## NaSnS2 (R-3m), r2SCAN structure
HSE06 hybrid DFT results
remark: the lattice has imaginary phonons at 295 K in one or more functionals
ρλ along the a axis at constant λ: 16.8 ×10⁻¹⁶ Ω m²
product of bulk resistivity and electron mean free path for current along c, with constant mean free path: 41.2 ×10⁻¹⁶ Ω m²
ρλ product (constant mean free path, from the direction-averaged conductivity): 20.9 ×10⁻¹⁶ Ω m²

## ClF₃ precursor or reactant on an unpassivated β-Ga₂O₃(010) surface, molecularly adsorbed at 0.73 per nm²
r2SCAN+rVV10 results
remark: the surface is metastable, as it has a lower form; at best metastable, as a reacted form is lower in r2SCAN+rVV10
adsorbate net charge from Bader analysis: -0.21 e
vacuum level shift upon adsorption: 0.03 eV

## bare Ru(0001) surface, ordered monolayer of the thiol C11H22S (R-SH → RS* + ½ H2, R = undec-10-enyl), molecular coverage 3.97 nm⁻², 1 per periodic cell
optB88-vdW on rev-vdW-DF2 geometries results
remark: this kind of calculation missed its lab check; such changes were mostly too negative; noisy by about 0.05 eV
coating-induced work function change: -2.00 eV

## Si(001)–Si₃N₄ interface, Si atom (bonded to 1 H at 1.61 Å and 3 Si at 2.32 to 2.34 Å; bonded to the added H; 9.1 Å into the Si from the interface) at interstitial H (charge +1; 8.3 Å into the Si from the interface) in a stack
HSE06 hybrid DFT results
remark: one small model of the interface
IAO partial charge on Si in the ground state: 0.22 e

## Pca2₁ HfO₂ with 6.25% Si on the cation sites, (001) film with ε_xx = ε_yy = -2% in the film plane, one quasirandom Hf₃₀Si₂O₆₄ supercell, monodomain, index 1 for the long axis, index 3 for the polarization direction relative to fluorite
DFT-LDA results
remark: not checked against measurements
piezoelectric stress coefficient e33: -0.94 C m⁻²
piezoelectric stress coefficient e31: -1.48 C m⁻²
piezoelectric stress coefficient e32: -1.89 C m⁻²
piezoelectric stress coefficient e15: -0.15 C m⁻²
piezoelectric stress coefficient e24: 0.96 C m⁻²

## a-InGaZnO₄ containing one V_O, 168-atom cell, configuration 8
HSE06 (relaxed in HSE06) + transition-state theory with r2SCAN prefactors results
remark: a learned potential made the glass; not checked against measurements; corrected for the glass's own relaxation; a lower path may be missing
log10 of the effective defect diffusivity in cm²/s at 100 °C, Fermi level at the conduction band minimum, including trapping at charge 0: -20.0
log10 of the effective defect diffusivity in cm²/s at 200 °C, Fermi level at the conduction band minimum, including trapping at charge 0: -16.0
log10 of the effective defect diffusivity in cm²/s at 300 °C, Fermi level at the conduction band minimum, including trapping at charge 0: -13.5
log10 of the effective defect diffusivity in cm²/s at 400 °C, Fermi level at the conduction band minimum, including trapping at charge 0: -11.7

## bare Cu(100) surface, ordered monolayer of the thiol C18H38S (R-SH → RS* + ½ H2, R = octadecyl), molecular coverage 4.51 nm⁻², 2 per periodic cell
rev-vdW-DF2 results
remark: this kind of calculation missed its lab check; without the metal adatoms that real thiolates bind; such tilts were far too large
average angle between the molecular tails and the surface normal: 36.5 degrees

## aqueous cleavage of the Si-O bond of Si(OH)2-O in the ring Si(OH)2O(Si(OH)2O)3 (a cluster model of SiO2) by H3PO4, 3 additional explicit water molecules, 1 M etchant, associative mechanism
PBE0-D3(BJ)/SMD//B3LYP-D4 results
remark: this method missed its lab check
Gibbs free energy of activation ΔG‡ at 25 °C for the greatest climb from the reactants or any previously reached minimum: 75.2 kJ/mol
log10 of the per-bond transition state theory rate in s⁻¹ at 25 °C in 1 M etchant: -0.4

## Ta(NMe2)5 adsorbed on Si(100)-(2×1), with one OH and one H on each dimer, and every OH on the same side of the row, molecularly adsorbed at 0.85 per nm²
r2SCAN+rVV10 results
adsorbate net charge from Bader analysis: 0.06 e
vacuum level shift upon adsorption: -0.35 eV

## gas-phase reaction MoOF4 + SiH3NHSiH3 → Mo(N(SiH3)2)(OH)F4, second reactant: a molecular model of an imide bridge; surface modeled: silicon nitride
ωB97X-D3(BJ) results
separation in the product of the hydrogen and nitrogen atoms whose bond was cleaved: 3.64 Å
H–N Mayer bond order in the product (broken bond): 0.00
d(Mo–N) of the new bond in the product: 1.88 Å
BO_Mayer(Mo–N) of the new bond in the product: 1.22
d(H–O) of the new bond in the product: 0.97 Å
BO_Mayer(H–O) of the new bond in the product: 0.92

## process MoO₂S(g) + e⁻ → MoOS(g) + O⁺(g) + 2e⁻
PBE0-D3(BJ)//ωB97X-D3(BJ) results
remark: not checked against measurements
thermochemical onset at 0 K: 19.45 eV

## monoclinic HfO2(010) between TiN(001) electrodes with 7.5 more O per nm², added F atom (bonded to 1 Ti at 1.98 Å and 1 Hf at 2.02 Å with an angle of 127°; 1.6 Å into the monoclinic HfO2(010) from the electrode's outer plane) at F on O's site (1.6 Å into the monoclinic HfO2(010) from the electrode's outer plane) in a stack
r2SCAN ΔSCF results
remark: atoms' shifts narrowly missed their lab check; one small model of the interface; the oxide's binding energies are probably too high
F 1s binding energy relative to the Fermi level, calibrated to one measured line: 685.24 eV

## the gas-phase dissociative ionization e⁻ + MgH(OiPr) → MgH + OiPr⁺ (rearranged) + 2 e⁻
PBE0-D3(BJ)//ωB97X-D3(BJ) results
remark: not checked against measurements
thermochemical onset at 0 K: 9.58 eV

## gas-phase reaction BiH2(NHtBu) → BiH2 + NHtBu
a collision-limit estimate on ωB97M-V//PBE0-D3(BJ) results
remark: not checked against measurements
upper limit of log10 k∞ (k∞ in s⁻¹) at 200 °C: -1.8
upper limit of log10 k∞ (k∞ in s⁻¹) at 300 °C: 1.8
upper limit of log10 k∞ (k∞ in s⁻¹) at 400 °C: 4.3

## the reaction H2O* → OH* + H* on Mo(321)
harmonic transition-state theory on optB88-vdW//rev-vdW-DF2 results
remark: the same calculation in rev-vdW-DF2 missed its lab check on barriers
log10 of the rate constant of the forward reaction in s⁻¹ at 200 °C: 10.2
log10 of the rate constant of the forward reaction in s⁻¹ at 300 °C: 10.5
log10 of the rate constant of the forward reaction in s⁻¹ at 400 °C: 10.8
base-10 logarithm of the per-site reverse rate constant in s⁻¹ at 300 °C and unit coverages: -5.1
log10 of the reaction probability per gas-surface collision at 300 °C: 0.0

## rutile TiO₂/GeO₂ (100) superlattice, fully relaxed P2/m cell, 1/3 cation-plane repeat, ideal rutile coordinate system
r2SCAN+rVV10 results
remark: this method missed its lab check; undoped rutile TiO2 comes out much too soft
soft-mode frequency (E ∥ a): 290 cm⁻¹
frequency of the b-polarised soft phonon: 266 cm⁻¹
soft-mode wavenumber along c: 116 cm⁻¹
proportion of the ionic dielectric response along a arising from the soft phonon: 0.52
b-axis soft-mode contribution normalized to the b-axis ionic dielectric constant: 0.28
soft-mode fraction of the ionic dielectric constant along c: 0.61